B2GP-PLYP-D3(BJ)//ωB97X-D3(BJ) predicts that the gas-phase ion-pair formation e⁻ + GeMe3Cl → GeMe2Cl⁺ + CH3⁻ + e⁻ (remark: not checked against measurements) has a thermodynamic energy threshold E_thr at 0 K of 10.31 eV.
CCSD(T)//ωB97X-D3(BJ) gives the gas-phase dissociative ionization e⁻ + SnMe(NH2) → SnMe + NH2⁺ + 2 e⁻ (remark: not checked against measurements) a thermodynamic energy threshold E_thr at 0 K of 14.38 eV.
PBE0-D3(BJ)//ωB97X-D3(BJ) gives the gas-phase dissociative electron attachment e⁻ + SnMeI2 → SnMeI⁻ + I (remark: not checked against measurements) a thermodynamic energy threshold E_thr at 0 K of 0.16 eV.
r²SCAN-D4//ωB97X-D3(BJ) gives the gas-phase ion-pair formation e⁻ + pyridazine → C4H3N2⁺ (SMILES [c]1ccnnc1) + H⁻ + e⁻ (remark: not checked against measurements) a thermodynamic energy threshold E_thr at 0 K of 11.95 eV.
PBE0-D3(BJ)//ωB97X-D3(BJ) predicts that the gas-phase electron-impact dissociative ionization GeH2(C2H4) + e⁻ → C2H4⁺ + GeH2 + 2e⁻ (remark: not checked against measurements) has a thermodynamic energy threshold E_thr at 0 K of 11.13 eV.
ωB97M-V//ωB97X-D3(BJ) predicts that the gas-phase ion-pair formation e⁻ + SiEt2Cl → SiEt2⁺ + Cl⁻ + e⁻ (remark: not checked against measurements) has a thermodynamic energy threshold E_thr at 0 K of 7.67 eV.
B2GP-PLYP-D3(BJ)//ωB97X-D3(BJ) gives the gas-phase dissociative electron attachment e⁻ + nPr → C2H5⁻ + CH2 (parent molecule: propyl radical) (remark: not checked against measurements) a thermodynamic energy threshold E_thr at 0 K of 4.46 eV.
ωB97M-V//ωB97X-D3(BJ) predicts that the gas-phase dissociative ionization e⁻ + SbH2(SiH3) → SbH2 + SiH3⁺ + 2 e⁻ (remark: not checked against measurements) has a thermodynamic energy threshold E_thr at 0 K of 10.44 eV.
PBE0-D3(BJ)//ωB97X-D3(BJ) gives the gas-phase dissociative ionization e⁻ + Si(iPr)F3 → SiF3⁺ + iPr + 2 e⁻ (remark: not checked against measurements) a thermodynamic energy threshold E_thr at 0 K of 13.05 eV.
B2GP-PLYP-D3(BJ)//ωB97X-D3(BJ) predicts that the gas-phase dissociative ionization e⁻ + ZrCp2Me2 → ZrCpMe2⁺ + Cp + 2 e⁻ (remark: not checked against measurements) has a thermodynamic energy threshold E_thr at 0 K of 10.44 eV.
B2GP-PLYP-D3(BJ)//ωB97X-D3(BJ) gives the dissociative attachment of a free electron to LuI2 (gas phase, products LuI⁻ and I) (remark: not checked against measurements; includes a large, rough spin-orbit shift) a thermodynamic energy threshold E_thr at 0 K of 2.67 eV.
B2GP-PLYP-D3(BJ)//ωB97X-D3(BJ) gives the gas-phase dissociative electron attachment e⁻ + GeMe(NH2)2 → GeMe(NH2) + NH2⁻ (remark: not checked against measurements) a thermodynamic energy threshold E_thr at 0 K of 1.24 eV.